First-principles data

Calculations on Mg4CuGa in C2/c with r²SCAN yield a distance between nearest copper atoms of 2.56 Å, a minimum Mg–Cu interatomic distance of 2.64 Å and a minimum Mg–Ga interatomic distance of 2.83 Å.